Computed values

ωB97M-V/SMD//B3LYP-D4 predicts that the third transition state in the aqueous cleavage of the Hf-O bond of Hf(OH)3-OZr(OH)3 (a cluster model of doped or mixed HfO2) by H3PO4 (3 further explicit waters, etchant at 1 mol/L, a path on which the metal first binds the new group; at this point: Hf-O forms) has a Hf-O Wiberg bond order (bond to the leaving group) of 0.50, an intrinsic atomic orbital charge on the central Hf of 1.76 e, an intrinsic atomic orbital charge on the leaving O of -0.82 e and a Hf-O Wiberg bond order (forming bond) of 0.09.
rev-vdW-DF2 predicts that surface-bound O2 on (10-11)-oriented hexagonal MoSi2 with silicon termination has a zero-point energy change on adsorption of 0.04 eV, a net Bader charge on the adsorbate of -1.63 e, a work function change on adsorption (one adsorbate per 1.07 nm²) of 0.34 eV and a highest harmonic wavenumber of the adsorbate of 608 cm-1.